{"formula": "gaseous ZnH(CF3)", "case": "name: hydrido(trifluoromethyl)zinc", "xc": "r2SCAN-D4//ωB97X-D3(BJ)", "remark": "not checked against measurements", "ionisation energy (vertical) [eV]": 10.64, "adiabatic ionization energy [eV]": 9.95, "adiabatic electron affinity EA_ad [eV]": 0.40, "negative-ion vertical detachment energy [eV]": 1.39}
{"formula": "gaseous CdF", "case": "name: cadmium monofluoride", "xc": "ωB97M-V//ωB97X-D3(BJ)", "remark": "not checked against measurements", "ionisation energy (vertical) [eV]": 8.98, "adiabatic ionization energy [eV]": 8.90, "vertical EA [eV]": 1.97, "adiabatic electron affinity EA_ad [eV]": 2.11, "negative-ion vertical detachment energy [eV]": 2.33}
{"formula": "α-tin monoxide", "case": "point defect Na_i", "xc": "HSE06 hybrid DFT", "nearest-neighbour Na–O distance, charge state +1 [Å]": 2.34}
{"formula": "clean (10-10)-oriented GaN surface", "case": "C atom (in C2H5S; bonded to 3 H and C) of reacted EtSH (split into C2H5S (on Ga) and H (on N)), coverage 1.01 per nm²", "xc": "r2SCAN on r2SCAN+rVV10 geometries", "remark": "other products may be lower", "ground-state q_Bader(C) [e]": 0.03, "final-state partial charge on C from Bader analysis, including the charge of the core hole [e]": -1.07, "screening electrons gained by the adsorbate with the core hole (Bader count, which overstates charge transfer)": 0.17}